At the r2SCAN ΔSCF on r2SCAN+rVV10 geometries level, a Cl atom (bonded to P; one of 3 alike) of intact adsorbed POCl3 on clean Cu(111) (coverage 1.14 per nm²) (remark: its lab check passed, but had no case like this; at best metastable, as a reacted form is lower) shows a Cl 2p3/2 core-level binding energy relative to EF (calibrated against one experimental peak) of 200.49 eV.
At the HSE06 on r2SCAN geometries level, a single interstitial K atom in a-HfAl2O5 (Fermi level at mid-gap) (remark: not checked against measurements; a learned potential made the glass) shows a minimum-energy charge state q of 1 e.
At the PBEsol level, cubic Ag (Fm-3m, #225) (in tension along [100], other stresses relaxed) shows a σ_true at 1% tensile strain of 0.55 GPa, a σ_true at 2.5% tensile strain of 1.47 GPa, a σ_true at 5% tensile strain of 3.17 GPa, a σ_true at 7.5% tensile strain of 4.95 GPa and a σ_true at 10% tensile strain of 6.76 GPa.
At the optB86b-vdW on r2SCAN geometries level, a substitutional osmium impurity at the scandium site (Os_Sc) in cubic Al3Sc intermetallic (Pm-3m, #221) (rich limits set by the pure elements or spontaneous vacancies, ignoring other compounds) (remark: not checked against measurements) shows a solution energy of Os under Al-rich conditions, relative to bulk Os of 0.48 eV and a solution energy of Os under Sc-rich conditions, relative to bulk Os of 2.40 eV.
According to HSE06 on r2SCAN geometries, a Ga atom (neighbours O at 1.86, 1.96, 2.01 and 2.03 Å; H at 1.57 Å; nearest metal Ga at 2.90 Å; 1.57 Å from the defect) at an O vacancy with one H 2.6 Å away (charge -1; as H on metal; the missing O was bonded to 1 In and 2 Ga; the metals nearest to the vacant site are Ga at 1.4 Å, In at 1.9 Å, Ga at 2.1 Å, Zn at 3.1 Å and Ga at 3.4 Å) in amorphous InGaZnO_x (In/Ga/Zn molar ratio 1/4/1) (remark: such values missed their lab check; a learned potential made the glass; metals trap two of the electrons, and in HSE06 such forms are almost never as stable as charge +1) has a C_Q(⁷¹Ga) of -27.3 MHz and an EFG tensor asymmetry of 0.71.
At the one-shot HSE06 on r2SCAN+rVV10 orbitals and geometries level, a free-standing rock-salt (Fm-3m) ZnO(110) slab with 10 cation layers (2×2 cell, with 3 H2O taken up on each face per 51 Å² cell) (remark: not checked against measurements; sensitive to the arrangement of H; the k-mesh can miss a band edge) shows an average bulk-based EA of the two surfaces of 2.75 eV.
According to RPBE on r2SCAN geometries, Sb on Ru's site in amorphous Ru46W28N26 (mean over sites) (remark: not checked against measurements; a learned potential made the glass; some hops end in hardly any well; only 1 site gave a value; sites were chosen for an easy hop of the host's atom) has an energy barrier for hopping into an adjacent Ru vacancy of 0.17 eV and an activation energy offset from ruthenium self-diffusion by vacancy hopping (migration energy difference minus vacancy binding energy) of -1.51 eV.
According to ωB97M-V//ωB97X-D3(BJ), the gas-phase dissociative ionization e⁻ + WO2(NEt2)2 → WO(NEt2)2 + O⁺ + 2 e⁻ (remark: not checked against measurements) has a thermochemical onset at 0 K of 20.85 eV.
According to RPBE//r2SCAN+rVV10, the etch step (*Ge)2SiF2 + F2(g) → (*Ge)SiF3 + *GeF (F2 breaking the Si-Ge back bond; once the site has reacted with 1 F2) on 2×1-reconstructed Si0.5Ge0.5(100) surface, one F per dimer atom (at a site where one Si atom starts bonded to F at 1.58, F at 1.59, Ge at 2.37, Ge at 2.37 Å, 1.22 nm² cell) (remark: not checked against measurements; one random arrangement of the alloy) has a ΔE_ads before reaction (negative if bound) of 0.18 eV.
According to rev-vdW-DF2, N2H4 decomposition (N2H4* → 2 NH2*) on Ru(10-15) predosed with 1.8 EtCp per nm² (1.69 nm² cell) has a stretched N–N distance of the dissociating bond in the transition state of 1.76 Å, an abs(ν_imag) at the TS, rigid slab of 489 cm⁻¹, a Bader charge on the adsorbate in the transition state (net) of -0.07 e and a zero-point energy correction to the forward activation energy of -0.09 eV.
At the r2SCAN+rVV10 level, the band of the antisymmetric Hf-Cl stretch of Cl bonded to Hf (mixed with the torsion of OH bonded to Si; one mode per cell) at the reacting site before the step O-HfCl3* + H2 → O-HfHCl2* + HCl (earlier: HfCl4 binds at O-H and loses Cl as HCl) on (101)-oriented alpha-cristobalite SiO2 with 4.9 Q3 Si-OH surface sites per nm² (1.6 nm² cell) shows an avg. bond length (stretching bonds) of 2.366 Å and a bond-parallel Cartesian force constant k∥ between the two bonded atoms of 12.0 eV/Å².
According to r²SCAN, B on Mg's site next to Sc on Mg's site in MgO (Fm-3m) (charge +2, Cs symmetry, local vibrational mode: the 4th highest of 4) (remark: its lab check passed, but had no case like this) has a ν_harm of 758 cm⁻¹ and a harmonic vibrational frequency with the defect's ¹¹B replaced by ¹⁰B of 779 cm⁻¹.
At the PBEsol on HSE06 geometries level, the nitrogen-fluorine pair (N_O–F_O) in zircon-type HfSiO4 (charge -1, spin 1/2, about Cs symmetry, nucleus: Hf with 1 N at 2.08 Å, 6 O at 2.11 to 2.32 Å and 1 F at 2.29 Å, 3.37 Å from the atom with the most spin) (remark: this charge is never the stable one) shows a ∫(ρ↑ − ρ↓) dV over the atom's Voronoi cell of 0.021 electrons.
According to PBEsol (partly with r2SCAN force constants) + T-matrix and Boltzmann transport, a substitutional manganese impurity at the gallium site (Mn_Ga) in monoclinic Ga2O3 (octahedral Ga site, neutral, 4 unpaired electrons, averaged over directions) (remark: the same calculation in r2SCAN missed its lab check; leaves out scattering by the defect's spin or reorientation) has a κph (T = 300 K, n_def = 1 × 10¹⁷ cm⁻³) of 17.0 W/(m·K), a lattice thermal conductivity κL (300 K, 1e18 defects/cm³) of 17.0 W/(m·K), a phonon contribution to the thermal conductivity at 300 K with 1 × 10¹⁹ defects per cm³ of 16.9 W/(m·K), a lattice contribution to the thermal conductivity at 300 K with 1 × 10²⁰ defects per cm³ of 16.2 W/(m·K) and a phonon thermal conductivity at 300 K and a defect density of 1 × 10²¹ cm⁻³ of 12.1 W/(m·K).
At the r2SCAN+rVV10 with HSE06 band edges level, a substitutional yttrium impurity at the bismuth site (Y_Bi) in monoclinic BiSbTe3 (P2/m, #10) (an ordered alloy, with the pure elements as reservoirs) (remark: an unsure finite-size correction; not checked against measurements) shows a defect formation energy with EF halfway between the VBM and CBM of -3.34 eV and an energetically most favorable charge state, Fermi level halfway between VBM and CBM of 0.00 e.
At the r2SCAN+rVV10 on rescaled r2SCAN geometries level, F bound to the N vacancy in tetragonal tantalum nitride Ta4N5 (I4/m, #87) (the lowest of the inequivalent N sites) (remark: not checked against measurements; includes the vacancy's move to another kind of site) shows a log₁₀ cv for 50% F trapping at 100 °C (cv in vacancies per host atom) of -40.5, a log₁₀ cv for 50% F trapping at 400 °C (cv in vacancies per host atom) of -22.3 and a log₁₀ cv for 50% F trapping at 800 °C (cv in vacancies per host atom) of -14.0.
At the HSE06 on r2SCAN geometries level, an O atom (bonded to 1 In, 1 Ga and 2 Zn; 3.49 Å from the defect) at an O vacancy (charge 0; the missing O was bonded to 4 Zn; nearest metals Zn at 1.6 Å, Zn at 1.6 Å, Zn at 1.7 Å, Zn at 2.1 Å and Ga at 3.5 Å) in amorphous In-Ga-Zn oxide (In:Ga:Zn = 5:1:6) (remark: such values missed their lab check; a learned potential made the glass) shows a ¹⁷O quadrupolar coupling constant C_Q of 2.22 MHz.
According to r2SCAN on r2SCAN+rVV10 geometries, the reaction Ta-O + HCl → Ta-Cl + H-O of one molecule with one Ta-O bond in amorphous Ta2O5 (mean over 3 typical bonds) (remark: the same calculation in r2SCAN+rVV10 missed its lab check on reaction energies; a learned potential made the glass; the search is unsure in glasses with a metal; many such bonds gave no path; at some sites the attacked bond doesn't fully break) has an E(product) − E(empty glass) − E(free molecule) of 1.45 eV.
According to r²SCAN, the hydrogen-zinc pair (H_i–Zn_Al) in sapphire (Al2O3) (net spin 1 μB at charge -1 and 0 μB at charge -2) (remark: one charge is never the lowest (negative U); the pair isn't bound at some charges; such values missed their lab check) has a PL FWHM (0 K, hole capture, initial charge -2) of 0.74 eV.
According to harmonic transition-state theory on RPBE//rev-vdW-DF2, the reaction Ni(tmeda)Cl2* → Ni(CH3N(CH2)CH2CH2N(CH3)CH3)Cl2* + H* on Ni/Si-terminated NiSi(111) precovered with 3.9 I per nm² (1.54 nm² cell, tmeda: tetramethylethylenediamine) (remark: the barrier may be too high, as the path starts above the reactants' lowest state; the barrier may be too low, as DFT didn't follow the whole path; any barrier to entering the layer is left out; may be too fast, as any rise to the separated fragments isn't counted; may be bound too weakly, as this method favours another spin) has a log10 of the reactive sticking coefficient at 300 °C, neglecting site blocking by the layer of -25.1.
At the CCSD(T)//ωB97X-D3(BJ) level, the gas-phase electron-impact dissociative ionization e + TaCl2Br3 → TaCl2Br2⁺ + Br + 2e (remark: not checked against measurements) shows a thermochemical onset at 0 K of 9.85 eV.
According to BEEF-vdW on rescaled rev-vdW-DF2 geometries, N diffusion into the stepped Mo(321) surface (the most weakly bound atom of an adsorbed layer of 10.8 N atoms/nm² (6 per cell), with the others left on the surface, from its most stable site on the surface to that up to 2.15 Å deep) (remark: not checked against measurements; a whole plane shifted sideways, so it may depend on the slab's size) has an energy barrier for the entire pathway, neglecting zero-point vibrational energy of 1.99 eV.
According to r2SCAN+rVV10//rev-vdW-DF2, the reaction of adsorbed NH3 with adsorbed F to give adsorbed NH2 and adsorbed HF on Ir(211) pre-covered with 12.8 F atoms per nm² (1.09 nm² cell) (remark: the same calculation in rev-vdW-DF2 missed its lab check on clean surfaces' barriers; the layer rearranges into a higher form than its reference, and a lower one may exist; an adsorbed state may be short-lived) has an Ea of the reverse step, with the products adsorbed apart as the reference of 1.26 eV.
At the harmonic transition-state theory on RPBE//rev-vdW-DF2 level, the reaction Al(dmap)(CH3)* → Al(dmap)* + CH3* on Al-terminated Ni2Al3(10-11) (dmap: 1-dimethylamino-2-propoxide) shows a log10 of the forward rate constant in s⁻¹ at 200 °C of 3.2, a log10 of the forward rate constant in s⁻¹ at 300 °C of 4.8, a log10 of the forward rate constant in s⁻¹ at 400 °C of 5.9 and a log10 of the reverse rate coefficient in s⁻¹ per surface site at 300 °C, for unit coverages of the reacting species of 3.0.
At the r2SCAN+rVV10//rev-vdW-DF2 level, SiHI2 adsorbed on Ni-terminated δ-Ni2Si(100) (axes b < a < c) precovered with 2.9 PF3 per nm² (1.05 nm² cell) (remark: the same calculation in rev-vdW-DF2 missed its lab check on clean surfaces; the layer rearranges into a higher form than its reference, and a lower one may exist; an adsorbed state may be short-lived) shows a shift in adsorption energy vs. the clean surface (positive if weaker) of 0.63 eV.
At the RPBE//r2SCAN+rVV10 level, the reaction SiH3Cl(g) → SiH2Cl* + H* (dissociative adsorption) at two top atoms that face each other across a trough (bare Si and bare Si) on otherwise H-saturated Si(110) (1.25 nm² cell) (remark: r2SCAN+rVV10 missed its lab check on barriers) shows an Ea (relative to the adsorbed state) of 0.32 eV, a saddle-point energy relative to the separated reactants of 0.45 eV, a reverse reaction barrier of 2.27 eV and an effective energy barrier (largest climb from any state to any later state on the path) of 0.45 eV.
At the PBEsol + Kubo-Greenwood level, chemical (antisite) disorder in cubic PtAl2 intermetallic (Fm-3m, #225) (long-range order parameter 0.00, where 1 is ordered and 0 random, atoms at rest, averaged over directions) (remark: not checked against measurements; the lattice partly rebuilt itself on relaxing; a cell changed shape, which a film might not allow) shows an electrical resistivity in the T → 0 limit of 145 micro-ohm cm.
At the r²SCAN level, (30-32)[1-210] symmetric tilt grain boundary in hcp Hf (remark: not checked against measurements; may depend on the cell's size) shows a separation work of 3.37 J m⁻².
At the one-shot HSE06 on r2SCAN+rVV10 orbitals and geometries level, an isolated slab with 8 metal-atom layers built from bulk ferroelectric Pca21 Hf0.5Zr0.5O2 in the (101) orientation (polar axis c, Hf and Zr in alternate planes, with 2 × (OH⁻ added on the positive face and H⁺ added on the negative face) per 37 Å² cell) (remark: not checked against measurements; includes the effect of the field from its faces' net charge; the bare film is only metastable; it may have no barrier to the lower form; only metastable) shows an E_ads per charge pair put on the faces of the bare film by taking up H2O (negative if favourable) of -1.518 eV.
At the r²SCAN level, zinc-blende-type Al0.75Sc0.25N alloyed with Mg and Zr at cation fractions of 4.17% and 4.17%, respectively (stress-free, one quasi-random Al32Sc12Zr2Mg2N48 cell) (remark: not checked against measurements) shows a total energy difference with respect to the wurtzite phase of 115.0 meV per formula unit.
At the r²SCAN level, an In atom (bonded to 5 O; to 6 O without the defect; 2.66 Å from the defect) at an O vacancy (charge 0; the missing O was bonded to 2 In, 1 Ga and 1 Zn; nearest metals Zn at 1.5 Å, Ga at 1.6 Å, In at 2.7 Å, In at 2.7 Å and Zn at 3.2 Å) in amorphous InGaZnO_x (In/Ga/Zn molar ratio 2/1/2) (remark: not checked against measurements; a learned potential made the glass; with the core hole its sign may differ) shows an initial-state In 1s binding energy relative to the average for indium in the defect-free film of 0.08 eV and an initial-state contribution to the In 1s binding energy shift, referenced to the same atom with no defect present of 0.02 eV.
According to rev-vdW-DF2//r2SCAN+rVV10, the reaction N2H4(g) + Cl* → N2H3* + HCl(g) (exchange with a surface group; the molecule's H atom bonds to the surface group's Cl atom, and the rest of the molecule stays on the surface) at a surface Ga atom on (0001) surface of GaN, hydrogen-terminated away from the reaction site (H on three top atoms in four, a neighbouring Ga bears H, 1.05 nm² cell) (remark: not checked against measurements; the barrier may be largely the molecule's release from another site; the products lie above the transition state; the saddle covers only part of the step) has an Ea (relative to the adsorbed state) of 0.30 eV, a saddle-point energy relative to the separated reactants of -1.63 eV and an overall reaction barrier, maximum energy rise from any state to a subsequent state, including product desorption of 2.12 eV.